Calculated properties

diamond cubic silicon (Fd-3m), complex formed by an interstitial nitrogen atom and a substitutional carbon impurity (N_i–C_Si), Cs-symmetric defect, net charge -1; RPBE at r2SCAN's lattice; mean bond length d_N–Si from the defect N to its 2 nearest Si atoms (64-atom host supercell, 1×1×1 k-mesh) 1.653 angstrom; mean bond length d_C–Si from the defect C to its 4 nearest Si atoms (64-atom host supercell, 1×1×1 k-mesh) 1.991 angstrom
Si2N2O (Cmc21), N on O's site next to a vacancy of O, charge -1, Cs symmetry; r²SCAN (remark: the structure may be metastable in r2SCAN); ⟨d(N–Si)⟩ over 2 Si neighbors of the defect N 1.623 angstrom; net integrated spin magnetization 0 μB